HSE06 predicts that substitutional F on the Se site (F_Se) in ordered Mg0.125Zn0.875Se (F-43m, no. 216) (an ordered alloy, on the 16e site with 3 Zn + 1 Mg neighbours at a mean 2.47 Å) has a dNN(F–Mg) at q = +1 of 1.89 Å, an off-center distance of the F dopant, charge state +1 of 0.64 Å, a dNN(F–Mg) at q = -1 of 1.86 Å and an off-center distance of the F dopant, charge state -1 of 1.32 Å.